First-principles data

Crystal & Symmetry & Case & lab value & Method & Remark & CBM effective mass [m0] \\
\hline
SiSn & F-43m & +0.75% biaxial strain in the (111) plane & - & HSE06 & - & 0.14 \\
InSH & Pm & -1% uniaxial strain along [001] & - & r2SCAN+D4 & - & 0.33 \\
ordered W$_{0.25}$Mo$_{0.75}$S$_{1.5}$Se$_{0.5}$ & Imm2 & at 2 GPa & - & r2SCAN+D3(BJ) & - & 0.62 \\
C$_{20}$H$_{16}$Br$_{2}$ & P$\bar{1}$ & +1.6% biaxial strain in the (001) plane, other dimensions held & - & rVV10 & doubtful & 1.63 \\
PbGeO$_{3}$ & Pmmn & - & - & rev-vdW-DF2 & - & 0.42 \\
chalcopyrite CuGaS$_{2}$ & - & +0.75% uniaxial strain along [100] & unstrained CuGaS2 (I-42d): electron mass = 0.13 m_e (phase-shift-difference) & r2SCAN & - & 0.17 \\
Cu$_{2}$ZnHfS$_{4}$ & P$\bar{4}$2m & - & - & PBEsol & - & 0.53 \\
K2HgSnSe4 & I-42m & - & - & r2SCAN & doubtful & 0.27 \\
AuCuBi2O2S2 & P-4m2 & - & - & v2-sregTM & - & 0.29 \\
zincblende MgSe & - & - & - & mBEEF & - & 0.24 \\
C10H5ClO3 & P-1 & at 6 GPa & - & r2SCAN+D3(BJ)-ATM & - & 2.44 \\
BeAs2 & C2/c & at 12 GPa & - & r2SCAN & doubtful & 0.37 \\
Kr & P6$_{3}$/mmc & +2% uniaxial strain along [1-100] & unstrained Kr (solid, Fm-3m): electron mass = 0.5 m_e (from Wannier series of methyl iodide impurity, impurity absorption spectra) & r2SCAN & - & 0.53 \\
ordered PbMgSe$_{0.5}$Te$_{1.5}$ & P$\bar{4}$m2 & - & - & HSE06 & - & 0.73 \\
Lu2Pt2O7 & Fd-3m & -3.6% biaxial strain in the (111) plane, other dimensions held & - & PBEsol & - & 1.11 \\
NaNbSe$_{2}$ & P$\bar{6}$m2 & - & - & LAK & - & 0.60 \\
Al6Si5 & R-3c & - & - & PBEsol & - & 0.25 \\
Bi2Te3 & P-3m1 & +2% biaxial strain in the (0001) plane & unstrained Bi2Te3 (tetradymite, R-3m): electron mass = 0.58 m_e (density-of-states) & GLLB-SC & - & 0.14 \\
MgPb3Se2Te2 & Cmmm & - & - & BEEF-vdW & doubtful & 0.25 \\
Al2GeSe & I-42d & -1.6% biaxial strain in the (001) plane & - & HSE06 & - & 0.33 \\
Cs$_{2}$PbCl$_{2}$At$_{2}$ & I4/mmm & - & - & PBEsol & - & 0.31 \\
BaSiO$_{3}$ & R$\bar{3}$m & - & - & HSE06 & - & 0.41 \\
CuYS$_{2}$ & P$\bar{4}$m2 & - & - & r2SCAN & - & 0.32 \\
Al$_{6}$AsP$_{5}$ & Cm & +2% uniaxial strain along [001], other dimensions held & - & PBEsol & - & 0.32 \\